DFT (r2SCAN) predicts that V3Rh4Ga (P21) has a net magnetic moment of 0.00 μB per atom.

DFT (r2SCAN) predicts that the manganese iron germanide MnFe14Ge (Cmmm, orthorhombic) has a net magnetic moment of 2.46 μB per atom.

r2SCAN+rVV10 predicts that Tl2La2PaS6 (C2/m) has a net magnetic moment of 0.09 μB per atom.

r2SCAN+U predicts that MnGa2SbO8 (Cmmm, orthorhombic) has a net magnetic moment of 0.17 μB per atom.

DFT (r2SCAN) gives Fe2Ni (Cmcm) a net magnetic moment of 2.19 μB per atom.

DFT (r2SCAN) predicts that IrO(PO4) (C2/c, monoclinic) has a net magnetic moment of 0.16 μB per atom.

DFT (r2SCAN) gives the titanium gold tin carbide Ti4AuSnC2 (P-6m2, hexagonal) a net magnetic moment of 0.00 μB per atom.

r2SCAN+rVV10 predicts that the thallium cobalt uranium selenide TlCoUSe3 (Cmcm, orthorhombic) has a net magnetic moment of 0.00 μB per atom.

r2SCAN+U+rVV10 predicts that the manganese neptunium bromide MnNpBr5 (C2/c, monoclinic) has a net magnetic moment of 1.29 μB per atom.

DFT (r2SCAN) predicts that intermetallic HfVCo4 (F-43m, cubic) has a net magnetic moment of 1.19 μB per atom.

DFT (r2SCAN) predicts that intermetallic SrLa2Pt (R3m, rhombohedral) has a net magnetic moment of 0.08 μB per atom.

r2SCAN+U+rVV10 gives HgInVCl6 (C2) a net magnetic moment of 0.00 μB per atom.

DFT (r2SCAN) predicts that intermetallic SrY5 (Cm, monoclinic) has a net magnetic moment of 0.00 μB per atom.

DFT (r2SCAN) predicts that Mn2C (Pnnm) has a net magnetic moment of 1.77 μB per atom.

r2SCAN+U predicts that the calcium manganese iron oxide Ca2MnFeO5 (Pnma, orthorhombic) has a net magnetic moment of 0.00 μB per atom.

r2SCAN+U predicts that the zinc cobalt oxide ZnCoO3 (P-1, triclinic) has a net magnetic moment of 0.00 μB per atom.

DFT (r2SCAN) gives Cr5Se6S2 (P-3m1, trigonal) a net magnetic moment of 0.62 μB per atom.

DFT (r2SCAN) predicts that EuNp(PO4)2 (P-1, triclinic) has a net magnetic moment of 0.83 μB per atom.

DFT (r2SCAN) predicts that the sodium lithium ruthenium oxide Na3LiRu2O6 (C2/m, monoclinic) has a net magnetic moment of 0.00 μB per atom.

r2SCAN+U predicts that the strontium chromium tin oxide SrCr2SnO6 (R3, rhombohedral) has a net magnetic moment of 0.00 μB per atom.

r2SCAN+rVV10 predicts that the sodium palladium neptunium selenide NaPdNpSe3 (P21/m, monoclinic) has a net magnetic moment of 0.00 μB per atom.

DFT (r2SCAN) predicts that intermetallic Ba3MgZn3 (Cmcm, orthorhombic) has a net magnetic moment of 0.05 μB per atom.

r2SCAN+U gives Cs2Cu(SeO4)2 (P-1, triclinic) a net magnetic moment of 0.00 μB per atom.

DFT (r2SCAN) predicts that ScNi6Ga6 (Immm) has a net magnetic moment of 0.06 μB per atom.

DFT (r2SCAN) predicts that the barium neptunium tantalum oxide BaNpTaO6 (P-31c, trigonal) has a net magnetic moment of 0.22 μB per atom.

r2SCAN+rVV10 predicts that the potassium cerium indium sulfide K3Ce3InS8 (R-3m, rhombohedral) has a net magnetic moment of 0.00 μB per atom.

r2SCAN+rVV10 predicts that TaNb2Te2Se4 (P3m1, trigonal) has a net magnetic moment of 0.00 μB per atom.

r2SCAN+U predicts that K2Fe(TeO4)2·2H2O (P-1, triclinic) has a net magnetic moment of 0.00 μB per atom.

DFT (r2SCAN) predicts that CeZnPO (R-3m) has a net magnetic moment of 0.00 μB per atom.

DFT (r2SCAN) gives GaCr3N2 (Cmcm) a net magnetic moment of 0.00 μB per atom.

r2SCAN+U gives La4Mn5Si4O22 (C2/m, monoclinic) a net magnetic moment of 0.00 μB per atom.

DFT (r2SCAN) predicts that intermetallic CoPd5 (R32, rhombohedral) has a net magnetic moment of 0.63 μB per atom.